{"formula": "NaBiMgCl₆", "sg": "P-31c", "xc": "r²SCAN+rVV10 shifted to the HSE06 gap", "n_o(589 nm)": 1.96, "refractive index along the c axis at 589 nm": 1.89}
{"formula": "Mn4FeO8", "sg": "C2/m", "xc": "r²SCAN+U shifted to the HSE06 gap", "index of refraction at 589 nm along a principal axis tilted 53° from a": 2.55, "refractive index at 589 nm at 19° to the c axis": 3.19, "refractive index for 589 nm light polarised parallel to the b-axis": 3.73}
{"formula": "Na₅SbS₄Br₂", "sg": "Amm2", "xc": "r²SCAN+rVV10 shifted to the HSE06 gap", "refractive index at 589 nm for light polarized along a": 1.91, "refractive index for 589 nm light polarised parallel to the b-axis": 1.95, "refractive index along the c axis at 589 nm": 1.97}
{"formula": "Co₃AsO₈", "sg": "C2/m", "xc": "r²SCAN+U shifted to the HSE06 gap", "refractive index along the c axis at 589 nm": 2.62, "refractive index at 589 nm normal to the bc plane": 2.74, "refractive index for 589 nm light polarised parallel to the b-axis": 2.84}